DFT results

compound & symmetry & case & method & nuclear quadrupole coupling constant (NQCC) of gallium-69 [MHz] & spin density integrated over the atom's Voronoi cell [electrons] \\
\hline
wurtzite GaN & P63mc & interstitial Mo, charge +1, spin 1/2, about C3v symmetry, nucleus: Ga with 4 N at 1.92 to 1.95 Å, 4.13 Å from the atom with the most spin, mean of 3 alike & DD-PBE0 on HSE06 geometries & 4.85 & 0.001 \\